{"compound": "Mn", "space_group": "Fmmm", "system": "at 10 GPa", "method": "PBE", "maximum first-shell bond length around manganese [Å]": 2.801, "volume change [%]": -4.733}
{"compound": "Mn₃Ni₃Sn₂", "space_group": "Pm", "system": "+2.4% uniaxial strain along [100]", "method": "PBE", "maximum first-shell bond length around manganese [Å]": 3.075, "average Poisson strain [%]": -0.722}
{"compound": "MnCr₂S₄", "space_group": "C2/m", "system": "-1.2% uniaxial strain along [010]", "method": "PBEsol", "maximum first-shell bond length around manganese [Å]": 2.429, "average Poisson strain [%]": -0.108}
{"compound": "MnSiO₄", "space_group": "Cmmm", "system": "+0.5% biaxial strain in the (001) plane", "method": "PBE", "maximum first-shell bond length around manganese [Å]": 1.952, "strain perpendicular to the (001) plane [%]": -0.284}